4H-SiC, defect pair of a titanium-on-silicon substitution and a silicon-on-carbon antisite defect (TiSi–SiC), 4H polytype, charge +1, C3v symmetry, atom: the defect's Si, with 3 Si and 1 Ti as neighbours by HSE06 at r²SCAN's lattice → ωE (stiffest axis, all other atoms clamped) 461 cm^-1
α-cristobalite SiO2(101) slab bearing 4.9 single silanols (≡Si-OH) per square nanometer of surface, band of the Si-O stretch of OH bonded to Hf and Si (one mode per cell) at the reacting site after the step Hf-O-H* + Ti(OMe)4 → Hf-O-Ti(OMe)3* + MeOH (earlier: HfCl4 binds at O-H and loses Cl as HCl, then H2O replaces the grafted group's Cl with OH, releasing HCl (three times)), cell area 1.6 nm² by r²SCAN+rVV10 (remark: such values missed their lab check in r2SCAN+rVV10; the product may have lower forms) → harmonic frequency 851 cm^-1, harmonic frequency with H replaced by D 860 cm^-1
reaction ScCp3* → Sc(cyclo[CCHCHCHCH])Cp2* + H* on Al/Sc-terminated Al3Sc(111) precovered with 2.5 (Cp) per nm², surface cell area 2.03 nm² by harmonic transition-state theory on rev-vdW-DF2 (remark: this method missed its lab check on clean surfaces' barriers; the surface itself rearranges; an adsorbed state may be short-lived; only an estimate, as no saddle converged; may be too fast, as any rise to the separated fragments isn't counted) → log10(kf/s⁻¹) at 200 °C 5.7, log10(kf/s⁻¹) at 300 °C 7.0, log10(kf/s⁻¹) at 400 °C 8.0
bare Co(0001) surface, C atom (bonded to 3 F and C) of intact adsorbed CF3COOH, adsorbed at a surface density of 1.19 × 10¹⁴ per cm² by r²SCAN+rVV10 → shortest C–F bond 1.34 Å, longest C-F bond distance 1.35 Å, bond length d(C-C) 1.52 Å, vertical distance above the highest heavy atom of the adsorbate-free surface 3.1 Å
unpassivated diamond (100) 2×1 with symmetric dimers, C atom (in C2H6ClSi; bonded to 3 H and Si; one of 2 alike) of reacted SiMe3Cl (split into C2H6ClSi (on C) and CH3 (on C)), adsorbed at a surface density of 0.99 × 10¹⁴ per cm² by PBEsol ΔSCF on r²SCAN+rVV10 geometries (remark: its lab check passed, but had no case like this; other products may be lower) → C 1s binding energy (referenced to the vacuum level of the adsorbate-free surface, calibrated to one measured line) 289.46 eV, XPS chemical shift of C 1s from the substrate component -1.60 eV
m-HfO2(-111) carrying 2.3 terminal OH/nm², 2.3 bridging OH/nm² and 2.3 H2O/nm², reaction O-H* + AlMe3 → O-AlMe2* + CH4 (first ligand exchange), 1.31 nm² surface cell by rev-vdW-DF2//r²SCAN+rVV10 (remark: not checked against measurements) → energy of the separated products relative to the separated reactants -2.79 eV, overall reaction energy at the best site found, separated reactants to separated products -2.96 eV, product-complex energy relative to the separated reactants (products adsorbed, not yet desorbed) -3.02 eV, energy of desorption of the gaseous product 0.23 eV
the reaction Rh(Me-amd)(CO)2* → Rh(CH3NC(CH3)NCH2)(CO)2* + H* on Rh(111) precovered with 11.4 Al per nm², 1.57 nm² cell, Me-amd: N,N'-dimethylacetamidinate by RPBE//rev-vdW-DF2 (remark: the layer has a lower arrangement that the search missed; the surface itself rearranges; the search may have missed a lower arrangement of the layer; it binds differently on the clean surface) → TS energy shift, covered minus clean surface, gas-referenced -0.29 eV
CHOH(ads) → CH(ads) + OH(ads) on Al/Cu-terminated θ CuAl2(101) by RPBE//rev-vdW-DF2 → intrinsic activation energy of the surface step, from the adsorbed reactant 0.33 eV
rutile TiO2, technetium-on-titanium substitution (TcTi), net magnetization 0 μB (q = +3), 1 μB (q = +2) by HSE (remark: depends on the cell's size; such values missed their lab check) → Franck–Condon energy EFC in final charge state +3, from the ground-state geometry of initial charge state +2 0.90 eV, HR factor, q = +3, starting at the q = +2 geometry 15, ħΩ (charge +3, +3/+2 configuration coordinate) 52 meV, Franck–Condon energy EFC in final charge state +2, from the ground-state geometry of initial charge state +3 0.92 eV, HR factor, q = +2, starting at the q = +3 geometry 16, ħΩ (charge +2, +3/+2 configuration coordinate) 51 meV
fluorine interstitial near the heterointerface of an amorphous Al2O3 film on amorphous InGaZn4O7, 0.9 Å into the amorphous Al2O3 from interface 1, bonded to 1 Al + 1 Ga + 1 Zn at charge -1, Fermi level at the VBM of amorphous InGaZn4O7, against F2 molecules by HSE (remark: one site in one model; not converged with the cell's size; not checked against measurements) → formation energy of the defect with charge q = -1 -0.29 eV
B4 ZnO, defect pair of a silicon-on-zinc substitution and a silver-on-zinc substitution (SiZn–AgZn), C1 geometry, q = +2 by HSE06 at r²SCAN's lattice → average Si–O bond length over 4 bonds to the defect Si 1.655 Å
MoP in P-6m2, Nb migration by the vacancy mechanism, on Mo's site, paired with a vacancy of Mo by optB86b-vdW on r²SCAN geometries (remark: not checked against measurements; a structure wasn't relaxed in its final electronic state) → vacancy–solute binding energy, positive for attraction 0.01 eV